{"formula": "copper", "sg": "Fm-3m", "case": "Mg_Cu-B_i pair, 108-site supercell, pair separation 2.90 Å, 3 common host neighbors, B coordinated by 6 Cu", "xc": "DFT-r2SCAN", "remark": "not checked against measurements; the lone B has another site of nearly the same energy", "binding energy of the complex (positive if association is favoured) [eV]": 0.190}